amorphous HfO2 with a surface OH density of 6.7 nm⁻², surface Hf atom (bonded to 6 O, and to N of the adsorbate; 3.0 Å below the adsorbate-free surface's top heavy atom) beside intact adsorbed Al(NMe2)3, coverage 0.84 × 10¹⁴ cm⁻²; HSE06 ΔSCF on r²SCAN+rVV10 geometries (remark: its lab check passed, but had no case like this; one small patch, and a learned potential made the glass; at best metastable, as a reacted form is lower; less sure for a transition metal in a compound); XPS chemical shift of Hf 4f7/2 from the substrate component: 0.41 eV